Simulation summary

| compound | space group | functional | result |
|---|---|---|---|
| SrCuBiF | P4/nmm | PET-MAD-S 1.6 (machine-learned potential) | shear modulus (Hill average) 18.42 GPa; Young's modulus (Hill average) 49.42 GPa; elastic constant C11 71.95 GPa; elastic constant C12 51.26 GPa; elastic constant C13 43.51 GPa; elastic constant C33 56.46 GPa |
| EuLaPd2Sb2 | P-3m1 | HISS | magnetic moment 1.17 μB/atom |